Pd13B2(03-2) in No. 2
functional: r²SCAN
surface energy per unit area: 1.7 J/m^2

BaPdGe3(114) in No. 107
functional: r²SCAN
surface energy per unit area: 0.8 J/m^2

SrCaGe in Pnma, (001) surface
functional: RPBE
adsorption energy of atomic hydrogen at the GGA-RPBE level: -0.10 eV

SrMg2F6 in No. 162
functional: r²SCAN
D_calc: 3.39 g cm⁻³
energy relative to the most stable decomposition products: 21 meV atom⁻¹
cohesive energy (E_coh): 5.11 eV/atom

auricupride (Cu3Au), (111) facet
functional: RPBE
surface energy per unit area: 0.9 J/m^2

Zn3BeTe4 in No. 121
functional: HSE
calculated E_gap: 2.7 eV

Sr3Ag4Ge4 in No. 71
functional: r²SCAN
G: 28 GPa
elastic modulus (E): 72 GPa

CaGaAlSe4(100) in No. 125
functional: r2SCAN+rVV10
valence band maximum below the vacuum level: 6.4 eV